DFT results

formula; symmetry; functional; density of states at the Fermi level [per eV per atom]
Y2AgSe; Cmcm; r2SCAN; 0.50
LaNiCu; C2/m; r2SCAN; 0.73